DFT results

formula; case; theory; remark; shortest axis of the pseudocubic unit cell [angstrom]; intermediate pseudo-cubic cell parameter [angstrom]; length of the longest pseudocubic cell edge [angstrom]
Al-doped antipolar orthorhombic Pbca ZrO2 with 6.25% Al on the cation sites and 1.56% charge-compensating O vacancies on the O sites; epitaxial constraint: polar phase (001), biaxial strain +1%, orientation of lowest energy for this phase, 1 SQS, Zr30Al2O63; r2SCAN+rVV10; not checked against measurements; 4.978; 5.094; 5.309
P42/nmc tetragonal ZrO2 containing 3.12% gadolinium and 3.12% tantalum on the metal sites; zero external stress, random alloy modelled by one Zr30GdTaO64 SQS; r2SCAN+rVV10; not checked against measurements; 5.087; 5.092; 5.210
monoclinic HfO2, space group P21/c, doped with yttrium (12.5% of cation sites) and containing 3.12% compensating oxygen vacancies; zero external stress, random alloy modelled by one Hf28Y4O62 SQS; LDA; -; 5.100; 5.154; 5.249
Gd-doped tetragonal (P42/nmc) HfO2 with Gd on 12.5% of cation sites and compensating vacancies on 3.12% of O sites; epitaxial constraint: polar phase (001), biaxial strain +2%, orientation of lowest energy for this phase, 1 SQS, Hf28Gd4O62; r²SCAN; "not checked against measurements; the tetragonal cell is distorted, and is tetragonal only on average"; 5.100; 5.179; 5.379
tetragonal (P42/nmc) HfO2 with Al on 6.25% of the cation sites and F on 3.12% of the anion sites; stress-free, one quasi-random Hf30Al2O62F2 cell; LDA; not checked against measurements; 4.992; 4.997; 5.113
Ti-doped m-ZrO2 (P21/c), 6.25 cat% Ti; epitaxial constraint: polar phase (111), biaxial strain +1%, orientation of lowest energy for this phase, 1 SQS, Zr30Ti2O64; r²SCAN; not checked against measurements; 4.947; 5.118; 5.311
monoclinic HfO2, space group P21/c, doped with calcium (3.12% of cation sites) and containing 1.56% compensating oxygen vacancies; epitaxial constraint: polar phase (001), biaxial strain -2%, orientation of lowest energy for this phase, 1 SQS, Hf31CaO63; GGA-PBEsol; not checked against measurements; 4.921; 5.128; 5.358
Ge-doped m-ZrO2 (P21/c), 12.5 cat% Ge; zero external stress, random alloy modelled by one Zr28Ge4O64 SQS; GGA-PBEsol; not checked against measurements; 5.096; 5.126; 5.342
polar orthorhombic (Pca21) Hf0.5Zr0.5O2 with Ca on 3.12% of the cation sites and compensating vacancies on 1.56% of the O sites; epitaxial constraint: polar phase (111), biaxial strain -1%, orientation of lowest energy for this phase, 1 SQS, Zr16Hf15CaO63; LDA; not checked against measurements; 4.989; 5.019; 5.175
monoclinic (P21/c) Hf0.5Zr0.5O2 with Gd on 6.25% of the cation sites and F on 3.12% of the anion sites; stress-free, one quasi-random Hf15Zr15Gd2O62F2 cell; LDA; not checked against measurements; 5.102; 5.177; 5.252
monoclinic (P21/c) HfO2 with Y on 6.25% of the cation sites and Nb on 6.25% of the cation sites; clamped to the polar phase's (001) plane at -2% biaxial strain, in its own lowest orientation, one quasi-random Hf28Y2Nb2O64 cell; GGA-PBEsol; not checked against measurements; 4.929; 5.131; 5.357
Mg-doped tetragonal (P42/nmc) Hf0.5Zr0.5O2 with Mg on 3.12% of cation sites and compensating vacancies on 1.56% of O sites; epitaxial constraint: polar phase (001), biaxial strain 0%, orientation of lowest energy for this phase, 1 SQS, Zr16Hf15MgO63; GGA-PBEsol; not checked against measurements; 5.033; 5.057; 5.234
tetragonal (P42/nmc) ZrO2 with Mg on 3.12% of the cation sites and Mo on 3.12% of the cation sites; stress-free, one quasi-random Zr30MgMoO64 cell; GGA-PBEsol; not checked against measurements; 5.068; 5.070; 5.176
Cd-doped antipolar orthorhombic Pbca ZrO2 with 6.25% Cd on the cation sites and 3.12% charge-compensating O vacancies on the O sites; zero external stress, random alloy modelled by one Zr30Cd2O62 SQS; r²SCAN; not checked against measurements; 5.041; 5.134; 5.279
polar orthorhombic (Pca21) ZrO2 with Y on 6.25% of the cation sites and compensating vacancies on 1.56% of the O sites; epitaxial constraint: polar phase (001), biaxial strain +3%, orientation of lowest energy for this phase, 1 SQS, Zr30Y2O63; r2SCAN+rVV10; not checked against measurements; 4.986; 5.229; 5.439
polar orthorhombic (Pca21) Hf0.5Zr0.5O2 with Y on 6.25% of the cation sites and compensating vacancies on 1.56% of the O sites; epitaxial constraint: polar phase (111), biaxial strain +1%, orientation of lowest energy for this phase, 1 SQS, Hf15Zr15Y2O63; LDA; not checked against measurements; 5.034; 5.063; 5.223